First-principles data

Crystal & Case & Theory & Remark & Total net spin on copper atoms [electrons] & Total net spin on silicon atoms [electrons] & Total net spin on tin atoms [electrons] \\
\hline
diamond cubic silicon & copper-tin pair (Cu_i–Sn_Si), q = 0, S = 1/2, approximately C_2v symmetry & PBEsol on HSE06 geometries & probably depends on the cell's size & 0.09 & 0.90 & 0.01 \\